Simulation summary

Task: estimate the Boltzmann equation in r2SCAN+rVV10 result for GaBa2GeN in P2_1/m.
Answer: share of the lattice thermal conductivity that is tunnelling between modes in r2SCAN with dispersion forces at 300 K 3.84 %, ratio of the best direction's lattice thermal conductivity to the worst's at 300 K by the Boltzmann equation in r2SCAN 1.99, lattice thermal conductivity in its worst direction at 300 K by the Boltzmann equation in r2SCAN 1.94 W/(m K), mean width of the phonons, as a share of their frequency, in r2SCAN with dispersion forces at 300 K 2.1 % and mean lattice thermal conductivity at 300 K by the Boltzmann equation in r2SCAN 2.79 W/(m K)